When the (111) MgTiIn$_{2}$ surface [#123] is calculated with r2SCAN+rVV10, the surface formation energy is 1.08 J/m2. When the (120) Li$_{2}$TiTeO$_{6}$ surface [#13] is calculated with r2SCAN meta-GGA, the surface formation energy is 0.83 J/m2. When the (10$\bar{1}$1) La$_{3}$Rh$_{7}$Pd$_{2}$ surface [#166] is calculated with r2SCAN meta-GGA, the surface formation energy is 1.64 J/m2. We ran r2SCAN meta-GGA on the (100) HoIrSi$_{3}$ surface [#107] and found that its surface formation energy is 1.33 J/m2. We ran r2SCAN meta-GGA on the (110) BaTeO$_{4}$ surface [#60] and found that its surface formation energy is 0.65 J/m2. When the (10-10) surface of Tb2CTe [P63/mmc] is calculated with r2SCAN meta-GGA, the surface formation energy is 0.75 J/m2. We ran r2SCAN meta-GGA on the (107) Ca$_{2}$Pd$_{4}$As$_{3}$ surface [#119] and found that its surface formation energy is 0.90 J/m2. When the (111) YGa$_{3}$ surface [#221] is calculated with r2SCAN meta-GGA, the surface formation energy is 0.91 J/m2. We ran r2SCAN meta-GGA on the (010) surface of LuMoO4 [P-1] and found that its surface formation energy is 0.99 J/m2. We ran r2SCAN+U on the (111) surface of Ca2CrNbO6 [P21/c] and found that its surface formation energy is 1.50 J/m2. We ran r2SCAN meta-GGA on the (111) HfTa$_{4}$Re$_{5}$ surface [#123] and found that its surface formation energy is 3.47 J/m2. We ran r2SCAN meta-GGA on the (11$\bar{2}$2) NbSn surface [#194] and found that its surface formation energy is 0.39 J/m2. When the (311) surface of HgIn2S4 [Fd-3m] is calculated with r2SCAN meta-GGA, the surface formation energy is 0.48 J/m2. We ran r2SCAN meta-GGA on the (210) antiperovskite Sc$_{3}$InN surface [#221] and found that its surface formation energy is 1.85 J/m2. When the (11-2) surface of PaCl5 [C2/c] is calculated with r2SCAN+rVV10, the surface formation energy is 0.16 J/m2. We ran r2SCAN meta-GGA on the (110) surface of Cu2CdSiSe4 [Pmn21] and found that its surface formation energy is 0.25 J/m2.